ZnCuAg3 intermetallic (Cm) was studied in HSE06, where its DOS near E_F (about ±0.4 eV) equals 0.227 states/eV per atom. MgBe3Po4 (P-43m) was studied in HSE06, where its lattice constant a equals 6.055 Å, its mass density equals 6.637 g/cm3 and its mean NN distance equals 2.599 Å. Within r2SCAN, LaAlP2O6 (R-3m) (at 10 GPa) (remark: doubtful) is found to have a m_e* of 4.07 m_e. Within PET-OMAD-S (machine-learned potential), Be8CoIrAl2 intermetallic (P-4m2) (+0.5% strain applied along the [100] axis) is found to have a volume of 9.1 Å³ per atom.